Task: estimate the PBEsol result for a (100)-oriented Ti2Ge surface in P4/nmm, #129 (11.0 Å thick layer).
Answer: surface formation energy 2.3 J m-2